Calculated properties

ordered Ba₀.₇₅Ca₀.₂₅S (P4/mmm) / r2SCAN meta-GGA / volume 30.9 A^3/atom
CH₃SiNO (Pnma), ε_biax = -2% in the (001) plane / rVV10 / volume 11.9 A^3/atom
MgHf2Ni4Al (P-3m1) / DFT (PBEsol) / volume 14.4 A^3/atom
La₂InTe (Cmcm) / PET-OMAD-S (machine-learned potential) / volume 32.4 A^3/atom